B2GP-PLYP-D3(BJ)//ωB97X-D3(BJ) predicts that dissociative electron capture by gaseous InCl$_2$(PH$_3$) to give InCl(PH$_3$)⁻ and atomic chlorine (remark: not checked against measurements) has a thermochemical threshold energy at 0 K of 1.69 eV.
ωB97M-V//ωB97X-D3(BJ) gives the gas-phase dissociative ionization e⁻ + SiF3(OPh) → SiF3⁺ + OPh + 2 e⁻ (remark: not checked against measurements) a thermochemical threshold energy at 0 K of 13.61 eV.
CCSD(T)//ωB97X-D3(BJ) predicts that the gas-phase electron-impact dissociative ionization e + Te(SH)$_2$ → Te(SH)⁺ + SH + 2e (remark: not checked against measurements; a ground state's spin is unsure) has a thermochemical threshold energy at 0 K of 10.65 eV.
PBE0-D3(BJ)//ωB97X-D3(BJ) gives the gas-phase dissociative electron attachment e⁻ + W(CF3)F5 → W(CF3)F4⁻ + F (remark: not checked against measurements) a thermochemical threshold energy at 0 K of 1.46 eV.
r2SCAN-D4//ωB97X-D3(BJ) predicts that the gas-phase ion-pair formation e⁻ + GaEt → Ga⁺ + C2H5⁻ + e⁻ (remark: not checked against measurements) has a thermochemical threshold energy at 0 K of 8.81 eV.
ωB97M-V//ωB97X-D3(BJ) predicts that the gas-phase dissociative ionization e⁻ + As(NMe2)2 → As(NMe2) + NMe2⁺ + 2 e⁻ (remark: not checked against measurements; a ground state's spin is unsure; the ion is taken intact, though it has a lower isomer) has a thermochemical threshold energy at 0 K of 11.16 eV.
B2GP-PLYP-D3(BJ)//ωB97X-D3(BJ) gives F-atom loss on electron ionization of gaseous GaF(OH) (products: Ga(OH)⁺ + F + 2 e⁻) (remark: not checked against measurements) a thermochemical threshold energy at 0 K of 12.78 eV.
PBE0-D3(BJ)//ωB97X-D3(BJ) gives the gas-phase dissociative electron attachment e⁻ + TiCl3(NMe2) → TiCl2(NMe2)⁻ + Cl (remark: not checked against measurements) a thermochemical threshold energy at 0 K of 2.92 eV.
B2GP-PLYP-D3(BJ)//ωB97X-D3(BJ) gives the gas-phase dissociative electron attachment e⁻ + SiF2I → SiFI + F⁻ (remark: not checked against measurements) a thermochemical threshold energy at 0 K of 1.32 eV.
CCSD(T)//ωB97X-D3(BJ) gives the gas-phase dissociative ionization e⁻ + SnMe3(vinyl) → SnMe3⁺ + C2H3 + 2 e⁻ (remark: not checked against measurements) a thermochemical threshold energy at 0 K of 9.73 eV.
PBE0-D3(BJ)//ωB97X-D3(BJ) predicts that the gas-phase ion-pair formation e⁻ + Ge(OH)(dmamp) → Ge(dmamp)⁺ + OH⁻ + e⁻ (dmamp: 1-dimethylamino-2-methyl-2-propoxo) (remark: not checked against measurements) has a thermochemical threshold energy at 0 K of 7.88 eV.
B2GP-PLYP-D3(BJ)//ωB97X-D3(BJ) predicts that dissociative electron attachment to gas-phase HCHO yielding O⁻ and CH$_2$ (remark: not checked against measurements) has a thermochemical threshold energy at 0 K of 6.18 eV.
B2GP-PLYP-D3(BJ)//ωB97X-D3(BJ) predicts that the formation of the GeOCl⁺/Cl⁻ ion pair in electron collisions with free GeOCl$_2$ molecules (remark: not checked against measurements) has a thermochemical threshold energy at 0 K of 9.16 eV.
ωB97M-V//ωB97X-D3(BJ) predicts that the formation of the SiI$_3$⁺/Cl⁻ ion pair in electron collisions with free SiClI$_3$ molecules (remark: not checked against measurements) has a thermochemical threshold energy at 0 K of 7.99 eV.
r2SCAN-D4//ωB97X-D3(BJ) predicts that the gas-phase dissociative electron attachment e⁻ + n-C4H10 → nPr⁻ + CH3 (parent molecule: butane) (remark: not checked against measurements) has a thermochemical threshold energy at 0 K of 3.59 eV.
PBE0-D3(BJ)//ωB97X-D3(BJ) gives the gas-phase dissociative ionization e⁻ + BH3(PH3) → BH3 + PH3⁺ + 2 e⁻ (remark: not checked against measurements) a thermochemical threshold energy at 0 K of 10.87 eV.
B2GP-PLYP-D3(BJ)//ωB97X-D3(BJ) predicts that the gas-phase dissociative electron attachment e⁻ + FeI2(CO) → FeI2⁻ + CO (remark: not checked against measurements) has a thermochemical threshold energy at 0 K of -1.90 eV.
B2GP-PLYP-D3(BJ)//ωB97X-D3(BJ) predicts that the gas-phase dissociative electron attachment e⁻ + WO2(NMe2)2 → WO(NMe2)2 + O⁻ (remark: not checked against measurements) has a thermochemical threshold energy at 0 K of 5.91 eV.
CCSD(T)//ωB97X-D3(BJ) predicts that F-atom loss on electron ionization of gaseous CF$_3$SH (products: CF$_2$SH⁺ + F + 2 e⁻) (parent molecule: trifluoromethanethiol) (remark: not checked against measurements) has a thermochemical threshold energy at 0 K of 12.79 eV.
ωB97M-V//ωB97X-D3(BJ) gives Cl-atom loss on electron ionization of gaseous Si(SiH$_3$)Cl$_3$ (products: Si(SiH$_3$)Cl$_2$⁺ + Cl + 2 e⁻) (remark: not checked against measurements) a thermochemical threshold energy at 0 K of 11.80 eV.
r2SCAN-D4//ωB97X-D3(BJ) predicts that the gas-phase dissociative electron attachment e⁻ + In(NEtMe)2 → In(NEtMe)⁻ + NEtMe (remark: not checked against measurements) has a thermochemical threshold energy at 0 K of 0.42 eV.
PBE0-D3(BJ)//ωB97X-D3(BJ) predicts that the gas-phase dissociative ionization e⁻ + GeCl2(NHMe2) → GeCl2 + HNMe2⁺ + 2 e⁻ (remark: not checked against measurements) has a thermochemical threshold energy at 0 K of 9.21 eV.
r2SCAN-D4//ωB97X-D3(BJ) gives the gas-phase ion-pair formation e⁻ + RhCp(cod) → Rh(cod)⁺ + Cp⁻ + e⁻ (cod: 1,5-cyclooctadiene) (remark: not checked against measurements) a thermochemical threshold energy at 0 K of 8.11 eV.
ωB97M-V//ωB97X-D3(BJ) predicts that dissociative electron attachment to gas-phase GeF$_2$Cl$_2$ yielding F⁻ and GeFCl$_2$ (remark: not checked against measurements) has a thermochemical threshold energy at 0 K of 1.79 eV.
CCSD(T)//ωB97X-D3(BJ) gives the gas-phase dissociative electron attachment e⁻ + Ir(OMe)3 → Ir(OMe)2⁻ + OCH3 (remark: not checked against measurements) a thermochemical threshold energy at 0 K of 1.10 eV.
ωB97M-V//ωB97X-D3(BJ) predicts that the gas-phase ion-pair formation e⁻ + SiF2(OtBu) → SiF2⁻ + OtBu⁺ (rearranged) + e⁻ (remark: not checked against measurements) has a thermochemical threshold energy at 0 K of 8.36 eV.
B2GP-PLYP-D3(BJ)//ωB97X-D3(BJ) predicts that the formation of the CI$_3$⁺/F⁻ ion pair in electron collisions with free CFI$_3$ molecules (remark: not checked against measurements) has a thermochemical threshold energy at 0 K of 8.11 eV.
ωB97M-V//ωB97X-D3(BJ) gives the gas-phase dissociative ionization e⁻ + HfF4(NCMe) → HfF3(NCMe) + F⁺ + 2 e⁻ (NCMe: acetonitrile) (remark: not checked against measurements) a thermochemical threshold energy at 0 K of 24.02 eV.
B2GP-PLYP-D3(BJ)//ωB97X-D3(BJ) gives the gas-phase ion-pair formation e⁻ + Ti(MeCp)I3 → TiI3⁻ + MeCp⁺ + e⁻ (remark: not checked against measurements; the double hybrid and the other functionals disagree; a ground state's spin is unsure) a thermochemical threshold energy at 0 K of 9.41 eV.
PBE0-D3(BJ)//ωB97X-D3(BJ) predicts that the gas-phase dissociative ionization e⁻ + InMe(OH2) → In(OH2) + CH3⁺ + 2 e⁻ (remark: not checked against measurements) has a thermochemical threshold energy at 0 K of 12.22 eV.
B2GP-PLYP-D3(BJ)//ωB97X-D3(BJ) predicts that the InCl$_2$ + rearranged SiH$_3$O⁺ + 2e⁻ channel in the electron ionization of gas-phase InCl$_2$(OSiH$_3$) (remark: not checked against measurements) has a thermochemical threshold energy at 0 K of 9.83 eV.
B2GP-PLYP-D3(BJ)//ωB97X-D3(BJ) predicts that the gas-phase ion-pair formation e⁻ + Fe(CO)4(OH2) → Fe(CO)3(OH2)⁻ (as loosely held pieces) + CO⁺ + e⁻ (remark: not checked against measurements; the double hybrid and the other functionals disagree; a ground state's spin is unsure; spin-contaminated; an electronic state is unsure) has a thermochemical threshold energy at 0 K of 16.88 eV.